Q: What does WC give for trigonal Y3As2Bi (10-10) [P-3m1] (t_film = 7.2 Å)?
A: The CBM depth below vacuum is 3.71 eV.

Task: estimate the r2SCAN+rVV10 result for a sheet of CoSbS3 [C2/m] (1 layer).
Answer: CBM depth below vacuum 5.12 eV

Task: estimate the DFT-HSE06 result for the (100) surface of Mg2Cd3Te5 [I-4m2] (6.9 Å film).
Answer: CBM depth below vacuum 3.35 eV

Q: What does HISS give for a 2D sheet of rhombohedral Bi2Se2Te [R3m] (3 monolayers) (remark: doubtful)?
A: The CBM depth below vacuum is 4.44 eV.

Q: What does PBEsol+D3 give for a 2D sheet of monoclinic ordered Sr0.5Ca0.5I2 [P2/m] (2 monolayers)?
A: The CBM depth below vacuum is 2.92 eV.

Task: estimate the SCAN result for monoclinic SiGe2N4 (010) [P21/m] (t_film = 4.5 Å).
Answer: CBM depth below vacuum 5.50 eV

Task: estimate the HISS result for a (010) slab of monoclinic tantalum tin oxide (Ta2SnO6) [C2/m] (t_film = 7.7 Å).
Answer: CBM depth below vacuum 2.47 eV

Task: estimate the DFT-r2SCAN result for a (100) thin film of gadolinium vanadium oxide (GdVO4) (ca. 7 Å thick, outermost oxygen exchanged for sulfur).
Answer: CBM depth below vacuum 4.78 eV